HSE06 predicts that a neutral vacancy on the Mo sublattice (next to 2 S, 2 Se and 2 Te) in ordered MoS0.25Se0.75Te in P1 (supercell size: 24 atoms, reference: pure elements) (remark: doubtful: it includes the strain energy of another functional's geometry) has a formation energy of 4.71 eV.

HSE06 predicts that the (010) facet of Pd5Se in C2/m (slab thickness = 6.5 Å) has a density of states within about 0.2 eV of the Fermi level of 0.471 states/eV per atom.